Computed values

With r²SCAN ΔSCF on r²SCAN+rVV10 geometries, we obtain for bare tetragonal SrTiO3(001), TiO2-ended (remark: its lab check passed, but had no case like this; the real surface's full reconstruction is left out; its calibration, in a metal, may not carry over) an E_B(Sr 3d5/2) (interior site ~4 Å deep, E_vac = 0, calibrated to one experimental line) of 137.58 eV and an E_B(Ti 2p3/2) (interior site ~4 Å deep, E_vac = 0, calibrated to one experimental line) of 462.10 eV.